Computed values

With HISS, we obtain for O vacancy with added H near the amorphous SiO2/amorphous InGaZnO4 interface (model 2) (a-InGaZnO4 side of interface 1, d = 3.2 Å) (remark: one site in one model; a metastable level in HSE06; the passivant doesn't stay bonded at the defect; includes a wider rearrangement of the stack; the same calculation in HSE06 missed its lab check) a Fermi level above the amorphous InGaZnO4 VBM at which charge states +2 and +1 have equal formation energy of 1.69 eV.
Calculations on an O-vacancy defect with NH added, near the a-Al2O3/a-InGaZnO4 heterointerface (a-InGaZnO4 side of interface 1, d = 1.5 Å) with DFT-r2SCAN (remark: one site in one model; a metastable level in HSE06; the glass itself may hold the carrier; the same calculation in HSE06 missed its lab check) yield a Fermi level above the amorphous InGaZnO4 VBM at which charge states +3 and +2 have equal formation energy of 0.13 eV and a Fermi level above the amorphous InGaZnO4 VBM at which charge states +1 and 0 have equal formation energy of 0.29 eV.